Computed values

Task: estimate the HISS result for a vacant In site neighboring a Li substitutional on Zn in monoclinic IGZO (space group P2/m) (cations ordered, In site, first shell of 6 O with mean distance 2.19 Å, m_tot = 3 μB at q = +1 and 2 μB at q = 0) (remark: the same atoms are lower as another defect; the carrier changes its orbital on the way; from an extrapolated curve; such barriers missed their lab check, and real ones can be far lower).
Answer: classical capture barrier from the configuration-coordinate curves (electron capture at charge +1) 0.43 eV and classical capture barrier from the configuration-coordinate curves (hole capture at charge 0) 0.03 eV

Q: What does r2SCAN give for an O atom (bonded to 1 Ga and 3 Zn; 2.72 Å from the defect) at an O vacancy (charge +2; the missing O was bonded to 2 In and 2 Zn; nearest metals Zn at 1.7 Å, In at 2.6 Å, Ga at 3.0 Å, Zn at 3.1 Å and Zn at 3.2 Å) in amorphous In-Ga-Zn-O (In:Ga:Zn = 1:1:2) (remark: such values missed their lab check; a learned potential made the glass; includes a lasting rearrangement of the glass; the sign means little, as η is near 1)?
A: The quadrupole coupling C_Q of ¹⁷O is -2.12 MHz and the field-gradient asymmetry η is 0.90.

Q: What does r²SCAN+rVV10 give for a surface Ru atom (bonded to 9 Ru, and to I of the adsorbate; 1.2 Å below the adsorbate-free surface's top heavy atom; one of 5 alike) beside reacted TiI4 (split into ITi (on O and Ru) and 3 × I (on Ru)) on O(2×2)/Ru(0001) surface with hcp-site O at 1/4 ML coverage (adsorbed at an areal density of 0.99/nm²) (remark: other products may be lower)?
A: The shortest bond length Ru-Ru is 2.55 Å, the longest bond length Ru-Ru is 2.76 Å and the bond length Ru-I (to the adsorbate) is 2.76 Å.

Task: estimate the rev-vdW-DF2//r²SCAN+rVV10 result for the etch step (*O)2Si(CH3)2 + HF(g) → (*O)SiF(CH3)2 + *OH (HF breaking the Si-O back bond) on amorphous SiO₂ functionalized with Si-CH₃ at 4.1 groups per nm² (Si site, starting coordination 2 O (1.64, 1.65 Å) + 2 C (1.84, 1.85 Å), rupture of the 1.65 Å bond, lateral cell area 1.45 nm²) (remark: r2SCAN+rVV10 missed its lab check on barriers; may include the release of crowding strain; one patch of a glass that a learned potential made; one site of one small amorphous model).
Answer: activation barrier (from the adsorbed state) 1.27 eV, transition-state energy (relative to the separated reactants) 0.86 eV and reverse barrier 1.17 eV

Q: What does PBE0-D3(BJ) on r²SCAN+rVV10 geometries give for the reaction Sc-O + H2O → Sc-OH + H-O of one molecule with one Sc-O bond in amorphous Sc2O3 (at one 2.14 Å bond picked as typical, with the attacked Sc bonded to 6 O, and the leaving O to 4 Sc at angles of 97°, 98° and 118° to the bond) (remark: the same calculation in r2SCAN+rVV10 missed its lab check on reaction energies; a learned potential made the glass; other bonds change too; the search is unsure in glasses with a metal; the attacked bond doesn't fully break)?
A: The reaction energy (from the free gas and the empty glass, negative if favourable) is 1.49 eV.

Task: estimate the ωB97X-D3(BJ) result for the reactant complex of the gas-phase ligand exchange NbI5 + BH3 → NbHI4 + BH2I (singlet).
Answer: B-I distance (bond that the reaction forms) 2.46 Å and B-I Mayer bond order (bond that the reaction forms) 0.50

Task: estimate the HISS result for a S substitutional on N in beta-silicon nitride (N site, CN = 3 (Si), d_avg = 1.74 Å, M = 1 μB (q = -2), 0 μB (q = -3), metastable at q = -2) (remark: it has rearranged away from the named sites; one charge is never the lowest (negative U); such barriers missed their lab check, and real ones can be far lower).
Answer: classical capture barrier from the configuration-coordinate curves (electron capture at charge -2) 0.04 eV, Marcus capture barrier (electron capture at charge -2) 0.04 eV and Marcus capture barrier (hole capture at charge -3) 1.93 eV

Q: What does r²SCAN+rVV10 give for one H2 molecule in a-Si:H with 10 at.% H (H₁₂Si₁₀₈ model) (energetically preferred site in one glass model, centered 2.51 Å from the nearest atom of the unperturbed network, closest approach H–H at 2.24 Å) (remark: not checked against measurements; a learned potential made the glass; bonds of the glass change)?
A: The solution energy (from the free gas, negative if bound) is 0.16 eV and the zero-point correction to the solution energy is 0.06 eV.

Task: estimate the rev-vdW-DF2//r²SCAN+rVV10 result for the reaction SiH2* → SiH* + H* (decomposition of an adsorbed fragment; the group's H moves to a surface Si atom that is two bonds from its site) bridging the two atoms of one dimer (Si and Si) on otherwise clean Si(001)-2×1, strained by −3.0% in its plane (2.22 nm² cell) (remark: r2SCAN+rVV10 missed its lab check on barriers; the path was followed in a higher electronic state).
Answer: activation barrier 0.99 eV and reverse barrier 0.77 eV

Q: What does DD-PBE0 on r²SCAN geometries give for amorphous Y₂Si₂O₇ with one added Ru atom (total charge -1, EF halfway between the band edges, sample mean over cells with the metal at each cell's lowest-energy site) (remark: not checked against measurements; a learned potential made the glass)?
A: The solution energy (against a free Ru atom) is -0.16 eV.

Task: estimate the r²SCAN-D4//ωB97X-D3(BJ) result for the gas-phase ligand exchange SiHCl3 + Zn(C2H5)2 → SiHCl2CH2CH3 + Zn(C2H5)Cl (remark: not checked against measurements).
Answer: reaction enthalpy at 298 K -89.9 kJ/mol

Q: What does r²SCAN-D4/SMD//B3LYP-D4 with 12 explicit outer waters give for the aqueous complexation of [Fe(H₂O)₆]³⁺ with the dianion C₇H₃NO₄²⁻ yielding [Fe(C₇H₃NO₄)(H₂O)₃]⁺ plus 3 H₂O (ligand, in any protonation state: dipicolinate) (remark: the same calculation in ωB97M-V/SMD missed its lab check; the method's mean absolute error on like measurements is 1.9 log units; a structure keeps a stray imaginary mode)?
A: The log10 of the binding constant at 25 °C is 18.1.